crystal; symmetry; system; method; result
rhombohedral Co4 Hg1 Sn1 Ti2; No. 166; -; DFT-r2SCAN; "mass density 9.65 g/cm^3; cohesive energy (E_coh) 4.19 eV/atom; Fermi-level density of states 0.365 per eV per atom"
NaCaAs; F-43m; -; DD-r2SCANH with spin-orbit coupling; difference between the lowest direct and fundamental band gaps (E_dir − E_g) in DD-r2SCANH 0.03 eV
tetragonal Cr2 O6 Re1; No. 136; -; r2SCAN+U; "current spin polarization P (maximized over direction) 0.0 %; largest altermagnetic band splitting 0.00 eV; average AM spin splitting 0.000 eV; altermagnetic (AM) stabilisation energy ΔE = min(E_non-AM) − min(E_AM) -19.4 meV per magnetic atom"
hexagonal Br1 Ce1 O1; No. 194; -; r2SCAN+rVV10; E_form -3.02 eV/atom
tetragonal Ga2 S2 Te1; No. 109; -; HSEsol; average volume per atom 25.2 Å³ per atom
tetragonal Cd2 Cs1 Cu1 Se3; No. 131; -; DFT-HSE06; average volume per atom 29.0 Å³ per atom
monoclinic Co1 I6 Nb1; No. 7; double counting: following, kelvin: 600; PBEsol+DMFT at 600 K, paramagnetic; "calculated energy gap of the paramagnetic state from dynamical mean-field theory 0.7 eV; largest long-lived local moment of the paramagnet along a single axis from dynamical mean-field theory 2.0 μ_B; largest instantaneous local magnetic moment along one axis from DMFT 2.00 μ_B"
TlAuS; Cmcm; -; vdW-DF3-opt2; mass density 8.99 g/cm^3